We ran PBEsol ΔSCF on r²SCAN+rVV10 geometries on a Zn atom (bonded to 2 C, and to O of the surface) of intact adsorbed ZnMe2 on amorphous InGaZnO<sub>4</sub> with a surface OH density of 6.9 nm⁻² (at a coverage of 0.86/nm²) (remark: its lab check passed, but had no case like this; one small patch, and a learned potential made the glass; the surface is metastable, as it has a lower form; its calibration, in a metal, may not carry over) and found that its zinc 2p3/2 ionisation energy referred to the adsorbate-free surface's vacuum level after calibration against a single measured line is 1026.38 eV.